{"compound": "ordered NaBa₀.₅Sr₀.₂₅Ca₀.₂₅Bi", "space_group": "C2/m", "method": "DFT-PBEsol", "bulk modulus [GPa]": 27}
{"compound": "MgZrIrRh", "space_group": "P-42m", "method": "MACE-MPA-0 (machine-learned potential)", "bulk modulus [GPa]": 151}
{"compound": "Hf4ZrS8Te2", "space_group": "C2/m", "system": "at 1 GPa", "method": "r²SCAN+D3(BJ)", "density of states within about 0.4 eV of the Fermi level [states/eV per atom]": 0.148}
{"compound": "L12 Ni3Sn", "space_group": "Pm-3m", "method": "DFT-PBEsol", "elastic constant C44 [GPa]": 109.8, "Poisson's ratio (Hill average)": 0.298, "longitudinal speed of sound in a polycrystal [km/s]": 5.590, "transverse speed of sound in a polycrystal [km/s]": 3.000, "elastic Debye temperature [K]": 430.5}
{"compound": "ordered NaBr₀.₅I₀.₅", "space_group": "R-3m", "method": "DFT-r2SCAN", "energy of formation [eV per atom]": -1.75}
{"compound": "Nb₂IrGa₃", "space_group": "R-3m", "method": "DFT-HSE06", "remark": "doubtful: it includes the strain energy of another functional's geometry", "energy of formation [eV per atom]": -0.51}
{"compound": "MgCd₂SSe₂", "space_group": "Imm2", "method": "DFT-HSE06", "calculated band gap [eV]": 2.16}
{"compound": "ordered ZrMoSi₀.₂₅Ge₀.₇₅", "space_group": "Pm", "method": "r²SCAN+SOC", "density of states within about 0.4 eV of the Fermi level [states/eV per atom]": 0.437}
{"compound": "Ti₇Ni₆", "space_group": "R-3m", "method": "DFT-PBEsol", "bulk modulus [GPa]": 169}
{"compound": "AgCuHgGeS₄", "space_group": "I-4", "system": "uniaxially strained by -2% along [100]", "method": "DFT-r2SCAN", "volume [Å³ per atom]": 21.3}
{"compound": "W₂MoVTe₈", "space_group": "P3m1", "system": "under biaxial strain of +1.5% in the (0001) plane", "method": "r²SCANh", "net moment [μB per atom]": 0.08}
{"compound": "Ti₈Fe₆IrPt", "space_group": "I4/mmm", "system": "under biaxial strain of -2% in the (110) plane", "method": "r²SCAN+rVV10", "density of states within about 0.4 eV of the Fermi level [states/eV per atom]": 0.758}